Simulation summary

Calculations on interphase-boundary diffusion of F along coincidence-matched Rh(111)/β-Si3N4(0001) (25:3 coincidence cell, rotation angle 30°, Si3N4 strained by 2% and 2%) with r²SCAN (remark: this method missed its lab check; an idealized interface; metastable, as the host can rebuild around the defect) yield an energy of the interstitial F above the most stable state of F there of 0.42 eV.